Calculated properties

formula	symmetry	case	method	shortest distance between the two N atoms [Å]
Np₂Na₆O₇N	P1	distant pair	PBEsol	3.943
Zr₂Hf₈C₇N	Cc	distant pair	r2SCAN	5.694